- non-crystalline In-Zn oxide of metal composition In:Zn = 1:2, Zn atom (bonded to 4 O; 3.08 Å from the defect) at an O vacancy (charge +2; the missing O was bonded to 4 Zn; nearest metals Zn at 2.0 Å, Zn at 2.4 Å, Zn at 2.8 Å, Zn at 2.8 Å and Zn at 3.1 Å): r2SCAN meta-GGA (remark: such values missed their lab check; a learned potential made the glass; includes a lasting rearrangement of the glass) quadrupole coupling C_Q of ⁶⁷Zn 15.2 MHz, field-gradient asymmetry η 0.36
- Al3O3N (amorphous), reaction Al-N + H2 → Al-H + H-N of one molecule with one Al-N bond, r(Al–N) = 1.92 Å, one bond selected for low ETS, attacked Al CN = 1 (O) + 3 (N), leaving N CN = 4 (Al), θ(Al–N–Al) = 101°/106°/133° to this bond: r²SCAN+rVV10 (remark: a learned potential made the glass) zero-point correction to the energy of the molecule beside the bond before it reacts (relative to the free gas and the empty glass) 0.17 eV
- NbP in I41md, substrate-free layer, 1.09 nm thick, parallel to the (112) plane, thickness: 10 atomic layers, termination: asymmetric (Nb on top), adsorbate: H (ordered, top side only), coverage: 3.4 atoms/nm²: PBEsol on rescaled r²SCAN geometries (remark: this method missed its lab check on elements' work functions) work function (mean of the top and bottom faces) 4.28 eV
- monoclinic (P21/c) ZrO2 with V on 6.25% of the cation sites and N on 3.12% of the anion sites, stress-free, one quasi-random Zr30V2O62N2 cell: r²SCAN+rVV10 effective coordination number of N 1.0, mean bond length of N 1.617 Å
- α-cristobalite SiO2(101) with 4.9 single silanols per nm², band of the bend of OH bonded to Si (mixed with the Si-O stretch of OH bonded to Si; motion of the slab's own bonds; 5 modes per cell) at the reacting site after the step O-MoOCl3* + NH3 → O-MoOCl2(NH2)* + HCl (earlier: MoOCl4 binds at O-H and loses Cl as HCl), 1.6 nm² cell: r²SCAN+rVV10 (remark: such values missed their lab check in r2SCAN+rVV10; the product may have lower forms) harmonic wavenumber of the band's lowest mode 953 cm-1, harmonic wavenumber of the band's highest mode 998 cm-1, harmonic wavenumber (as seen by a field normal to the surface) 992 cm-1, harmonic wavenumber (as seen by a field parallel to the surface) 978 cm-1
- Al7ScN8 in Cm, Ca at the Sc position (Ca(Sc)), chemically ordered alloy: r²SCAN with HSE06 band edges + a polaron self-interaction correction (remark: such peaks were too low in GaN; this method missed its lab check on levels) emission peak if radiative (electron capture at charge 0) 2.92 eV
- the reaction NH3* + O* → NH2* + OH* on Hf/N-terminated HfN(100): optB88-vdW//rev-vdW-DF2 (remark: not checked against measurements) reaction energy (each species adsorbed separately) -0.61 eV
- amorphous In-Ga-Zn-O (In:Ga:Zn = 2:1:1), Ga atom (bonded to 4 O; 3.43 Å from the defect) at an O vacancy holding one H (charge -1; as H on metal; the missing O was bonded to 1 In, 1 Ga and 1 Zn; nearest metals Ga at 1.5 Å, In at 1.9 Å, Zn at 2.4 Å, Ga at 3.4 Å and Ga at 3.6 Å): LAK on r²SCAN geometries (remark: such values missed their lab check; a learned potential made the glass; it may ionize in a larger cell; metals trap two of the electrons, and in HSE06 such forms are almost never as stable as charge +1) quadrupole coupling C_Q of ⁷¹Ga 18.6 MHz
- Zn7MgSe8 in F-43m, As at the Mg position (As(Mg)), chemically ordered alloy: r2SCAN meta-GGA Bader charge of the As atom (defect charge +2) 0.64 e, Bader charge of the As atom (defect charge +1) 0.65 e, Bader charge of the As atom (defect charge 0) 0.42 e, Bader charge of the As atom (defect charge -1) 0.20 e
- quartz-type GeO2, Hf–Si complex (Hf(Ge)–Si(Ge)), charge +1, spin 1/2, about C1 symmetry, nucleus: Hf with 4 O at 1.90 to 2.10 Å, part of the defect, 2.1 Å from the atom with the most spin: PBEsol on HSE06 geometries (remark: HSE06, which gave the structure, may spread the hole too far) net spin on the atom (in its Voronoi cell) -0.012 electrons
- the reaction CH3NCH2* → CH3NCH* + H* on Co/Si-terminated CoSi2(110): r²SCAN+rVV10//rev-vdW-DF2 (remark: the same calculation in rev-vdW-DF2 missed its lab check) activation barrier from the adsorbed reactant 0.53 eV, energy of the transition state relative to the gas-phase reactant -1.56 eV
- clean Cu2O(111) surface, C atom (in C8H21N2Si; bonded to N and 3 C; one of 2 alike) of reacted SiH2(NHtBu)2 (split into C8H21N2Si (on Cu and O) and OH (with O from the slab, with no bond to the surface)), θ = 0.81 nm⁻²: HSE06 ΔSCF on r²SCAN+rVV10 geometries (remark: not checked against measurements; another termination may be more stable; the surface is metastable, as it has a lower form; includes a rearrangement of the slab; other products may be lower) core-level C 1s binding-energy shift (relative to C bonded to N and 3 C in gaseous SiH2(NHtBu)2) 0.27 eV